Simulation summary

Al2GaN3 in Cmc21, neutral nitrogen antisite on the aluminum site (site 2 of 2), 24-atom supercell, referenced to the pure elements by PBE -> formation enthalpy 9.00 eV
HfTiO4 in Pmc21, neutral Hf vacancy, 24-atom cell, from the pure elements by PET-OMat-S (machine-learned potential) -> formation enthalpy 15.06 eV
RuC2 in Pmmn, neutral C vacancy, 24-atom cell, Ru-rich by PBEsol -> formation enthalpy 3.08 eV
FeI3 in P-31m, neutral interstitial iodine, 24-atom supercell, Fe-rich conditions by rev-vdW-DF2 -> formation enthalpy 1.79 eV
ordered Hf0.5Ti0.5N in P4/mmm, neutral interstitial nitrogen, 32-atom supercell, referenced to the pure elements by r²SCAN -> formation enthalpy 2.42 eV
Al2GaInO6 in R3, neutral gallium antisite on the indium site, 40-atom supercell, referenced to the pure elements by PBEsol -> formation enthalpy -0.83 eV
Ta2AgAl5 in P4/mmm, neutral Ag vacancy, 32-atom cell, from the pure elements by SevenNet-l3i5 (machine-learned potential) -> formation enthalpy 0.38 eV
Al4As2PSb in R3m, neutral arsenic antisite on the aluminum site (next to 1 As and 3 Sb), 32-atom supercell, referenced to the pure elements by LDA -> formation enthalpy 1.45 eV
ordered Ba0.5Sr0.5Si2 in P2/m, neutral barium-site vacancy, 24-atom supercell, referenced to the pure elements by PET-MAD-S 1.6 (machine-learned potential) -> formation enthalpy 2.18 eV
AlInMgO4 in R3m, neutral oxygen-site vacancy (next to 1 Al and 3 Mg), 28-atom supercell, referenced to the pure elements by PBE -> formation enthalpy 6.21 eV
Li4Rh2ZnPb in R3m, neutral Li vacancy (site 4 of 4), 32-atom cell, from the pure elements by PET-OMat-S (machine-learned potential) -> formation enthalpy 1.17 eV
Mg2ZnO3 in P-3m1, neutral O vacancy (next to 6 Mg), 24-atom cell, from the pure elements by r2SCAN+D3(BJ)-ATM -> formation enthalpy 7.44 eV
Al2As4Ga3P in Cm, neutral interstitial oxygen, 30-atom supercell, referenced to the pure elements by PBEsol (remark: doubtful: it relaxed to a cell whose proportions differ from the given one's by over 8%) -> formation enthalpy -2.28 eV
AuBiInNi2 in P3m1, neutral bismuth antisite on the nickel site (next to 3 Au, 3 Bi, 2 In and 3 Ni), 30-atom supercell, referenced to the pure elements by PBEsol -> formation enthalpy 2.30 eV
ordered Sn0.9Si0.1 in Cm, neutral tin-site vacancy (site 5 of 9), 30-atom supercell, Sn-rich conditions by PBEsol -> formation enthalpy 1.58 eV
Ge7Si6Sn in R3, neutral silicon-site vacancy (site 1 of 2), 28-atom supercell, referenced to the pure elements by PET-OMat-S (machine-learned potential) -> formation enthalpy 2.43 eV
C3MoSi2 in P3m1, neutral molybdenum-site vacancy (site 1 of 2), 48-atom supercell, referenced to the pure elements by PET-OMat-S (machine-learned potential) -> formation enthalpy 3.09 eV
C2SiW in P63mc, neutral silicon antisite on the carbon site (next to 3 Si and 1 W), 32-atom supercell, referenced to the pure elements by PET-OMat-S (machine-learned potential) -> formation enthalpy 2.38 eV
CdMgO4Zn2 in Pm, neutral interstitial hydrogen, 32-atom supercell, referenced to the pure elements by PBEsol -> formation enthalpy 0.32 eV
HfN3TiZr in P3m1, neutral hafnium-site vacancy, 24-atom supercell, referenced to the pure elements by PET-OMAD-S (machine-learned potential) -> formation enthalpy 3.32 eV
Cu3PS4 in Pmn21, neutral interstitial hydrogen, 32-atom supercell, referenced to the pure elements by PET-OMat-S (machine-learned potential) -> formation enthalpy 1.15 eV
Cu3Au-type Ir3Ta, neutral interstitial carbon, 32-atom supercell, Ir-rich conditions by r²SCAN (remark: doubtful) -> formation enthalpy 2.50 eV
CN3Nb2V2 in P1, neutral nitrogen-site vacancy (next to 2 Nb and 4 V), 32-atom supercell, referenced to the pure elements by PBE -> formation enthalpy 1.19 eV
Li2NbO6Ta in R3, neutral niobium antisite on the tantalum site, 40-atom supercell, referenced to the pure elements by PBEsol (remark: doubtful: it includes the strain energy of another functional's geometry) -> formation enthalpy 0.43 eV
GeHfSiTi in P1, neutral titanium antisite on the germanium site (next to 4 Hf, 2 Si and 3 Ti), 32-atom supercell, referenced to the pure elements by SevenNet-l3i5 (machine-learned potential) -> formation enthalpy 1.69 eV
ordered W0.75Mo0.25S2 in P-6m2, neutral molybdenum antisite on the tungsten site (site 2 of 2), 48-atom supercell, referenced to the pure elements by PET-MAD-S 1.6 (machine-learned potential) (remark: doubtful: it includes the strain energy of another functional's geometry) -> formation enthalpy -0.19 eV
Ga4PAs3 in R3m, neutral Ga interstitial, 32-atom cell, from the pure elements by PBEsol (remark: doubtful) -> formation enthalpy 2.75 eV
BNi2 in I4/mcm, neutral nickel-site vacancy, 24-atom supercell, Ni-rich conditions by PET-OMat-S (machine-learned potential) -> formation enthalpy 1.51 eV
C2PbSi in P-4m2, neutral interstitial lead, 32-atom supercell, referenced to the pure elements by PBE+D3 -> formation enthalpy 7.07 eV
Si in I41/amd, neutral interstitial hydrogen, in-plane strain: +1% biaxial, plane: (001), cell size: 32 atoms, μi = μi(pure element) by MACE-MPA-0 (machine-learned potential) -> formation enthalpy 1.13 eV
HfZr3Au6In6 in Fmm2, neutral In vacancy (next to 6 Au, 1 Hf, 2 In and 3 Zr), 32-atom cell, from the pure elements by revPBE (remark: doubtful: it includes the strain energy of another functional's geometry) -> formation enthalpy 1.58 eV
Au4Cu3PdSn4 in C2/m, neutral palladium antisite on the copper site (site 1 of 3), 36-atom supercell, referenced to the pure elements by r²SCAN -> formation enthalpy -0.76 eV